HSE gives the (10-10) surface of Sc3Rh2In3 (space group P-62m) (12.8 Å film) (remark: doubtful) a density of states within about 0.2 eV of the Fermi level of 0.484 states/eV per atom.
r²SCAN gives the (1 0 0) surface of orthorhombic Zn2PdCaGe (space group Imm2) (slab thickness = 6.2 Å) (remark: doubtful: the cell's symmetry or starting geometry may have kept it from a lower structure) a density of states within about 0.2 eV of the Fermi level of 0.441 states/eV per atom.
GGA-PBEsol gives the (1 0 0) surface of tetragonal TiHfSi (space group P4/nmm) (slab thickness = 11.2 Å) a density of states within about 0.2 eV of the Fermi level of 1.059 states/eV per atom.
HSEsol gives the (0 1 0) surface of orthorhombic Pd3Sb2 (space group Ibam) (slab thickness = 10.9 Å) a density of states within about 0.2 eV of the Fermi level of 0.351 states/eV per atom.
HSE gives the (10-10) surface of hexagonal Cu4Hf3Si2 (space group P-62m) (slab thickness = 5.4 Å) a density of states within about 0.2 eV of the Fermi level of 0.519 states/eV per atom.
r²SCAN predicts that the (0 0 1) surface of triclinic Ga2Ni3Ba (space group P-1) (slab thickness = 13.9 Å) has a density of states within about 0.2 eV of the Fermi level of 0.690 states/eV per atom.
GGA-PBEsol predicts that a slab model of the (10-10) surface of GaRhLa (≈12-Å-thick layer with the outermost La substituted by Zr, indices in the ordered crystal's lattice basis) has a density of states within about 0.2 eV of the Fermi level of 0.675 states/eV per atom.
HISS predicts that the (1 0 0) surface of tetragonal PdRh2La2 (space group P4/mbm) (slab thickness = 11.0 Å) has a density of states within about 0.2 eV of the Fermi level of 0.349 states/eV per atom.
GGA-PBEsol predicts that the (1 1 0) surface of cubic Zn2AuZr (space group F-43m) (slab thickness = 9.1 Å) has a density of states within about 0.2 eV of the Fermi level of 0.516 states/eV per atom.
HSE predicts that the (1 1 0) surface of tetragonal AgZrHfMg (space group P4mm) (slab thickness = 6.7 Å) has a density of states within about 0.2 eV of the Fermi level of 0.675 states/eV per atom.
LDA gives tetragonal ordered Zr0.6Ti0.4N (space group I4/mmm) a density of states within about 0.2 eV of the Fermi level of 0.400 states/eV per atom.
HSE gives the (0 1 0) surface of monoclinic Au2La3As4 (space group C2/m) (slab thickness = 8.4 Å) a density of states within about 0.2 eV of the Fermi level of 0.224 states/eV per atom.
GGA-PBEsol gives a slab model of the (110) surface of Al3Ru2Mg (≈9-Å-thick layer, indices in the ordered crystal's lattice basis) a density of states within about 0.2 eV of the Fermi level of 0.542 states/eV per atom.
r²SCAN predicts that the (0 1 0) surface of orthorhombic Ga2InN2As (space group Imm2) (slab thickness = 5.4 Å) has a density of states within about 0.2 eV of the Fermi level of 0.193 states/eV per atom.
LDA gives a slab model of the (001) surface of PtIr (approx. thickness 8 Å, Rh instead of the outermost Ir) a density of states within about 0.2 eV of the Fermi level of 1.372 states/eV per atom.
HSE predicts that the (1 0 1) surface of tetragonal PdFe4Hf5 (space group P4/mmm) (slab thickness = 12.1 Å) has a density of states within about 0.2 eV of the Fermi level of 0.359 states/eV per atom.